- the reaction CH3CH2I* → CH2CH2I* + H* on Ru(0001) precovered with 9.8 O per nm², 1.02 nm² cell: RPBE//rev-vdW-DF2 (remark: the barrier may be too high, as the path starts above the reactants' lowest state; any barrier to entering the layer is left out) energy of the activated complex relative to the reactant in the gas phase 1.55 eV